First-principles data

compound & symmetry & system & theory & remark & result \\
\hline
pentalithium aluminate & Pbca, #61 & Mg_{Al} center & r²SCAN with HSE06 band edges & further charges may be stable & N_unpaired (q = 0) 1; N_unpaired (q = -1) 0.00 \\
Cu2Al2Se3S & C2 & F on S's site & r²SCAN with HSE06 band edges & further charges may be stable & transition level (+1/-1) above E_v 1.86 eV; transition level (+1/-1) below E_c 0.60 eV \\